First-principles data

Ag5CuSn6 [P-3m1] / LDA (VWN) / DOS near EF (about ±0.4 eV) 0.336 states/eV per atom